| Crystal | Case | Method | Remark | Apparent activation energy relative to the separated reactants [eV] | Activation barrier from the adsorbed state [eV] | Transition-state destabilization by the inhibitor (positive if raised), inhibited minus uninhibited surface at their respective best sites [eV] |
|---|---|---|---|---|---|---|
| clean tungsten (110) surface | reaction HfCp(NMe2)3 → Hf(C5H5)(NMe2)2* + NMe2* (HfCp(NMe2)3 = (cyclopentadienyl)tris(dimethylamido)hafnium) at a full inhibitor layer of pyrrole (bound by pyrrole → C4H4N* + ½ H2; 4.7 per nm²), surface cell area 1.48 nm² | r²SCAN+rVV10 | not checked against measurements; a structure isn't fully relaxed; from a constrained structure, not a true saddle | 4.47 | 5.53 | 7.44 |